Computed values

Calculations on tetragonal La2Au3AgAl4 in P-4m2 with MS-PBEl yield a density of states within about 0.4 eV of the Fermi level of 0.526 states/eV per atom.

With r2SCAN-L, we obtain for A15 Cr3Rh a density of states within about 0.4 eV of the Fermi level of 1.450 states/eV per atom.

Calculations on a neutral vacancy on the zirconium sublattice (next to 2 C and 1 O) in orthorhombic Zr4CO in Pnc2 (supercell size: 24 atoms) with HISS yield a density of states within about 0.4 eV of the Fermi level of 0.450 states/eV per atom.

With r²SCAN, we obtain for Hf7TiZn2Ge2C4 in Cm (close pair) a density of states within about 0.4 eV of the Fermi level of 0.397 states/eV per atom and an interaction energy of the pair (negative for attraction) of 0.011 eV.

Calculations on tetragonal TiV2Ir in P42/mmc with N12 yield a density of states within about 0.4 eV of the Fermi level of 0.914 states/eV per atom.

With PBEsol, we obtain for a neutral V vacancy in TaVMoRu in P4mm (32-atom cell) a density of states within about 0.4 eV of the Fermi level of 0.655 states/eV per atom.

Calculations on a neutral indium-on-scandium antisite defect in tetragonal MgSc2InN in P4/mmm (supercell size: 30 atoms) with BEEF-vdW yield a density of states within about 0.4 eV of the Fermi level of 0.279 states/eV per atom.

Calculations on a neutral native carbon interstitial in rhombohedral Ti2GaC in R-3m (supercell size: 64 atoms) with r²SCAN yield a density of states within about 0.4 eV of the Fermi level of 0.371 states/eV per atom.

With optB88-vdW, we obtain for germanium at the tantalum position in 1T-TaS2 (site fraction 1/9) a density of states within about 0.4 eV of the Fermi level of 0.400 states/eV per atom.

With r²SCAN, we obtain for silicon at the gallium position (11-fold site) in hexagonal Ti2RhGa3 in P63/mmc (site fraction 1/18) a density of states within about 0.4 eV of the Fermi level of 0.519 states/eV per atom.

With PBEsol, we obtain for a neutral gallium-on-magnesium antisite defect in tetragonal Mg2Pt9Ga in P4/mmm (supercell size: 24 atoms) a density of states within about 0.4 eV of the Fermi level of 0.672 states/eV per atom.

Calculations on a neutral interstitial carbon atom in hexagonal YNi2Ga in P63/mmc (supercell size: 32 atoms) with OFR2 yield a density of states within about 0.4 eV of the Fermi level of 0.609 states/eV per atom.

Calculations on tetragonal ZrNi4P2 in P42/mnm with PBEsol (remark: doubtful: the average over energy may be far from the value at the Fermi level itself, and can even change the other way) yield a density of states within about 0.4 eV of the Fermi level of 0.697 states/eV per atom.

Calculations on CuInSn in F-43m with r²SCAN yield a density of states within about 0.4 eV of the Fermi level of 0.332 states/eV per atom.

With r2SCAN+rVV10, we obtain for fluorine at the oxygen position in tetragonal SrCuO2 (site fraction 1/16) a density of states within about 0.4 eV of the Fermi level of 0.164 states/eV per atom.

Calculations on a neutral vacancy on the aluminum sublattice (4-fold site) in tetragonal LaGaAl3 in I4mm (supercell size: 45 atoms) with HSE06 yield a density of states within about 0.4 eV of the Fermi level of 0.399 states/eV per atom.

Calculations on a neutral Bi vacancy in Cu3BiO4 in Pm-3n (32-atom cell) with HSE06 yield a density of states within about 0.4 eV of the Fermi level of 0.358 states/eV per atom.

With HSE06, we obtain for hexagonal CaLaNi4Ge2 in P-6m2 a density of states within about 0.4 eV of the Fermi level of 0.474 states/eV per atom.

With PBEsol, we obtain for tetragonal Ba7Bi3O2 in I4/mmm a density of states within about 0.4 eV of the Fermi level of 0.452 states/eV per atom.

With PBEsol, we obtain for trigonal Sc3RhGa3Si2 in P31m a density of states within about 0.4 eV of the Fermi level of 0.339 states/eV per atom.

With HSE06, we obtain for cubic Bi5Se8 in F-43m a density of states within about 0.4 eV of the Fermi level of 0.247 states/eV per atom.

With r²SCAN, we obtain for a neutral vacancy on the nickel sublattice (site 5 of 5) in monoclinic MnPt3Ni8 in P2/m (supercell size: 24 atoms) a density of states within about 0.4 eV of the Fermi level of 0.978 states/eV per atom, a spin polarisation near the Fermi level of -60.66 %, a net spin moment of the cell of 21.82 μB and a largest spin moment on one atom of 3.890 μB.

Calculations on a neutral gallium-on-copper antisite defect (next to 3 Ca, 3 Cu and 4 Ga) in triclinic Ca3Cu8Ga3 in P-1 (supercell size: 28 atoms) with HSE12 yield a density of states within about 0.4 eV of the Fermi level of 0.304 states/eV per atom.

Calculations on Nb substituting for Ti in Ti3Ir2Sn3 in P-62m (1 in 9) with rev-vdW-DF2 yield a density of states within about 0.4 eV of the Fermi level of 0.715 states/eV per atom.

Calculations on a neutral silicon-on-cobalt antisite defect in tetragonal HfCoSi in P4/nmm (supercell size: 24 atoms) with LDA yield a density of states within about 0.4 eV of the Fermi level of 0.595 states/eV per atom.

With HSE06, we obtain for Hf substituting for Nb (site 2 of 2) in Ta3Nb2Mo2P7 in P3m1 (1 in 6) a density of states within about 0.4 eV of the Fermi level of 0.251 states/eV per atom.

Calculations on bismuth at the tin position in trigonal VSnS2Se2 in P-3m1 (site fraction 1/4) with LDA yield a density of states within about 0.4 eV of the Fermi level of 0.504 states/eV per atom, a spin polarisation near the Fermi level of 45.69 %, a net spin moment of the cell of 3.719 μB and a largest spin moment on one atom of 0.994 μB.

Calculations on a neutral vacancy on the ruthenium sublattice (site 1 of 3) in orthorhombic WMoRu5Co in Amm2 (supercell size: 32 atoms) with r2SCAN+rVV10 yield a density of states within about 0.4 eV of the Fermi level of 0.905 states/eV per atom.

Calculations on a neutral native iridium interstitial in orthorhombic Mg4La2IrCu in Amm2 (supercell size: 24 atoms) with PBEsol yield a density of states within about 0.4 eV of the Fermi level of 0.558 states/eV per atom.

Calculations on a neutral vacancy on the arsenic sublattice (3-fold site) in rhombohedral As3Se2 in R-3m (supercell size: 35 atoms) with r2SCAN+D3(BJ) yield a density of states within about 0.4 eV of the Fermi level of 0.349 states/eV per atom.

With r²SCAN, we obtain for gold at the copper position in tetragonal CoNi2Cu in P4/mmm (site fraction 1/8) a density of states within about 0.4 eV of the Fermi level of 0.815 states/eV per atom, a spin polarisation near the Fermi level of -64.59 %, a net spin moment of the cell of 24.93 μB and a largest spin moment on one atom of 2.025 μB.

Calculations on tetragonal MnGe2 in I4/mcm with LDA yield a density of states within about 0.4 eV of the Fermi level of 0.763 states/eV per atom, a spin polarisation near the Fermi level of 15.60 % and a largest spin moment on one atom of 1.214 μB.